Calculated properties

Calculations on the (011) surface of Ti2GeSe [Pmma] with r2SCAN+rVV10 yield an electron work function of 4.5 eV.
With r2SCAN+rVV10, we obtain for RbOsO4 (rubidium osmium oxide) [Pbcn] a volume of 19 Å³ per atom.
Calculations on B5C2N5 [Pmma] with HSE06 yield a computed band-gap energy of 1.9 eV.
Calculations on the hydrogen interstitial (H(i)) in Ta2AlB6 (tantalum aluminum boride) [P6/mmm] with r2SCAN yield an interstitial hydrogen binding energy of -2.32 eV, a volume change on inserting one H atom of 5.2 Å³ and a change in total magnetization of the cell upon insertion of one H atom of 0.00 μB.
With r2SCAN+rVV10, we obtain for CdZn2Sn3N6 (cadmium zinc tin nitride) [P31m] a volume of 13 Å³ per atom.
Calculations on PtGaAl [F-43m] with r2SCAN yield a shear elastic modulus of 32 GPa and a modulus of elasticity of 90 GPa.
Calculations on Ba38LaMoBi16O16 [I4/mmm] with r2SCAN+rVV10 yield a formation energy from the elements of -1.9 eV/atom.
Calculations on the (110) facet of LiTaIr2 intermetallic [Fm-3m] with r2SCAN yield an electron work function of 4.4 eV.
With r2SCAN, we obtain for Pt4Bi3Sb5 (platinum bismuth antimonide) [Pm] a shear elastic modulus of 46 GPa and a modulus of elasticity of 121 GPa.
With HSE06, we obtain for Li4CdGe2Te2Se5 [Cc] a computed minimum direct energy gap of 2.66 eV and a bandgap calculated with spin–orbit coupling (SOC) of 2.31 eV.
Calculations on tetragonal PbVO3 with r2SCAN yield a theoretical density of 7.44 g/cm^3, an energy above the lowest-energy combination of other phases of 26 meV/atom and a cohesion energy of 5.31 eV/atom.
With HSE06, we obtain for BiScS3 (bismuth scandium sulfide) [Pnma] a computed band-gap energy of 2.4 eV.
Calculations on Hf8Si8PS7 [P4mm] with r2SCAN yield a K0 of 143 GPa.
Calculations on a Na2Nb4O5Cl2(001) slab [I4/mmm] (slab: large) with BEEF-vdW, on RPBE's structures yield a ΔE_CO* (BEEF-vdW) of -0.22 eV.
With r2SCAN, we obtain for Ba18BiV11O48 (barium bismuth vanadium oxide) [Cm] a computed band-gap energy of 3.0 eV.
With r2SCAN, we obtain for BaHfSi3O9 [P321] (remark: with most of the surface rearranged) a crystal elongation from the Wulff construction of 1.65, a Wulff shape flatness of 1, a largest {hkl} Wulff area fraction of 64 %, an area-weighted mean surface energy from the Wulff construction of 0.86 J/m^2, a nanoparticle formation energy (size 5 nm) of -3.145 eV/atom and a particle sphericity from the Wulff construction of 0.90.
Calculations on an ordered Cs0.5Na0.5Sn0.25Si2.75As2P(001) slab [Pm] with r2SCAN yield a surface energy of 0.3 J/m^2.
Calculations on dimorphite (As4S3) [Pnma] with HSE06 yield a computed minimum direct energy gap of 2.82 eV and a bandgap calculated with spin–orbit coupling (SOC) of 2.73 eV.
Calculations on Fe2P-type CoNiP with r2SCAN yield a formation energy from the elements of -0.5 eV/atom.
Calculations on Ra2CePtO6 (radium cerium platinum oxide) [P-3m1] with r2SCAN+U yield a formation energy from the elements of -2.6 eV/atom.
With r2SCAN+rVV10, we obtain for KYO2 (potassium yttrium oxide) [R-3m] a formation energy from the elements of -3.1 eV/atom.
With PBEsol, we obtain for a Heusler Pd2HfSn(111) slab a surface energy of 1.5 J/m^2.
With r2SCAN, we obtain for Na3Ti14N18 (sodium titanium nitride) [P-31m] a shear elastic modulus of 106 GPa and a modulus of elasticity of 264 GPa.
With r2SCAN, we obtain for Ca3AgZnAl11Te20 [P1] a net magnetization of 0.0 μB/atom.
With r2SCAN, we obtain for ordered Sr0.5Ca0.5O [R-3m] a computed minimum direct energy gap of 4.13 eV.
With r2SCAN, we obtain for an orthorhombic Ag2SO4(111) slab [Fddd] an E_vac − E_VBM of 5.7 eV.
Calculations on Gd2Si2O7 [P21/c] with r2SCAN yield a K0 of 113 GPa.
With HSE06, we obtain for Zn2PdO4 (zinc palladium oxide) [Cmmm] a volume of 11 Å³ per atom.
Calculations on the (130) surface of Pr2NiSn6 [Cmmm] (no spin) with r2SCAN yield a surface energy of 0.8 J/m^2.
Calculations on Cs2Sr3Ti4O11F2 [Fmm2] with r2SCAN yield a theoretical density of 5.07 g/cm^3, an energy above the lowest-energy combination of other phases of 22 meV/atom and a cohesion energy of 5.97 eV/atom.
With r2SCAN, we obtain for TlSc3O6 (thallium scandium oxide) [Ia-3] a K0 of 171 GPa.
Calculations on MoO3 (molybdenum oxide) [P-62m] with r2SCAN yield a computed band-gap energy of 2.3 eV. As measured, MoO3 (Pnma) has an optical gap of 3.1 eV (commercial sample, approximate, optical absorption edge).